With r2SCAN, we obtain for Be3ZnSe4 in P-43m, no. 215 (external pressure of 10 GPa) a lattice constant a of 5.108 Å, a density ρ of 5.087 g/cm^3 and an avg. NN distance r_NN of 2.195 Å. Calculations on Ga2Al3N5 in I4/mmm (at 4 GPa) with r2SCAN yield a lattice constant a of 2.896 Å, a c-axis length of 20.50 Å, a density ρ of 5.610 g/cm^3, an avg. NN distance r_NN of 2.026 Å, a shortest center-to-vertex distance in the N coordination polyhedron of 1.993 Å and a longest center-to-vertex distance in the N coordination polyhedron of 2.071 Å. Calculations on Pb4SSe2Te in P4/mmm, no. 123 (under biaxial strain of -0.5% in the (001) plane) with r2SCAN yield a lattice constant a of 4.388 Å, a c-axis length of 12.45 Å, a density ρ of 7.941 g/cm^3, an avg. NN distance r_NN of 3.033 Å, a shortest center-to-vertex distance in the Te coordination polyhedron of 3.103 Å and a longest center-to-vertex distance in the Te coordination polyhedron of 3.270 Å. Calculations on Ti2NbAl3 in P-3m1, no. 164 with r2SCAN yield a lattice constant a of 4.533 Å, a c-axis length of 5.511 Å, a density ρ of 4.564 g/cm^3 and an avg. NN distance r_NN of 2.677 Å. With r2SCAN, we obtain for Fe3Ge in Pm-3m, no. 221 a lattice constant a of 3.666 Å, a density ρ of 8.095 g/cm^3, an avg. NN distance r_NN of 2.592 Å, a shortest center-to-vertex distance in the Fe coordination polyhedron of 2.592 Å and a longest center-to-vertex distance in the Fe coordination polyhedron of 2.592 Å. Measurements on Fe3Ge (Pm-3m) find a = 3.66 Å (cubic L1_2 (ε1)). With r2SCAN, we obtain for CdZnHg2STe3 in Amm2, no. 38 (under biaxial strain of -2.4% in the (001) plane) a lattice constant a of 4.335 Å, a b of 8.683 Å, a c-axis length of 12.98 Å, a density ρ of 6.756 g/cm^3, an avg. NN distance r_NN of 2.599 Å and a shortest center-to-vertex distance in the Te coordination polyhedron of 2.602 Å. With PBEsol, we obtain for ordered Sn0.5Ge0.2Si0.3 in R3m, no. 160 a lattice constant a of 4.240 Å, a c-axis length of 53.17 Å, a density ρ of 4.954 g/cm^3, an avg. NN distance r_NN of 2.573 Å, a shortest center-to-vertex distance in the Ge coordination polyhedron of 2.554 Å and a longest center-to-vertex distance in the Ge coordination polyhedron of 2.659 Å. With r2SCAN, we obtain for CaPdF6 in Fm-3m, no. 225 (under biaxial strain of +2% in the (111) plane) a lattice constant a of 8.310 Å, a density ρ of 3.020 g/cm^3, an avg. NN distance r_NN of 1.951 Å, a shortest center-to-vertex distance in the F coordination polyhedron of 1.909 Å, a longest center-to-vertex distance in the F coordination polyhedron of 1.909 Å and an ε_zz (z normal to the (111) plane) of -3.124 %. In the lab, unstrained CaPdF6 (LiSbF6 type, R-3) shows a density of 3.8 g/cm³ (direct density measurement). Calculations on SnGe2SiO8 in Cmmm, no. 65 with r2SCAN yield a lattice constant a of 6.215 Å, a b of 6.332 Å, a c-axis length of 5.834 Å, a density ρ of 6.077 g/cm^3 and an avg. NN distance r_NN of 1.855 Å. With r2SCAN, we obtain for Rh2PtIn in I4/mmm a lattice constant a of 4.031 Å, a c-axis length of 7.622 Å, a density ρ of 13.83 g/cm^3 and an avg. NN distance r_NN of 2.774 Å. With HSE06, we obtain for BaO in P42/mnm a lattice constant a of 7.080 Å, a c-axis length of 4.329 Å, a density ρ of 4.694 g/cm^3 and an avg. NN distance r_NN of 2.560 Å. When BaO (cubic, Fm-3m) is measured, the density is 5.992 g/cm³ (single crystal, 298 K). With HSE06, we obtain for zinc(II) sulfide in R3m, no. 160 (under biaxial strain of +3% in the (0001) plane) a lattice constant a of 3.950 Å, a c-axis length of 36.97 Å, a density ρ of 3.887 g/cm^3, an avg. NN distance r_NN of 2.358 Å, a shortest center-to-vertex distance in the S coordination polyhedron of 2.356 Å and a longest center-to-vertex distance in the S coordination polyhedron of 2.394 Å. Experimentally, unstrained ZnS (12R, R3m) has a = 3.82, c = 37.44 Å. Experimentally, unstrained ZnS (phase not stated) has a density of 4.09 g/cm³ (Irtran 2). Calculations on Ba3HfZr2O9 in P-3m1, no. 164 with HSE06 yield a lattice constant a of 5.920 Å, a c-axis length of 7.251 Å, a density ρ of 6.918 g/cm^3 and an avg. NN distance r_NN of 2.265 Å. With r2SCAN, we obtain for In5NP3As in Imm2, no. 44 (uniaxial strain ∥ [100]: -1%) a lattice constant a of 4.095 Å, a b of 4.054 Å, a c-axis length of 28.61 Å, a density ρ of 5.285 g/cm^3, an avg. NN distance r_NN of 2.462 Å and a shortest center-to-vertex distance in the N coordination polyhedron of 2.272 Å. With HSE06, we obtain for ordered In0.4Al0.6P in I-4m2, no. 119 (external pressure of 1 GPa) a lattice constant a of 3.971 Å, a c-axis length of 28.10 Å, a density ρ of 3.488 g/cm^3, an avg. NN distance r_NN of 2.404 Å and a ⟨d_NN⟩ (P site, 4-fold coordination) of 2.434 Å. Calculations on Hf3Ti2In in Cmmm, no. 65 with r2SCAN yield a lattice constant a of 4.347 Å, a b of 13.33 Å, a c-axis length of 4.219 Å, a density ρ of 10.14 g/cm^3 and an avg. NN distance r_NN of 2.989 Å.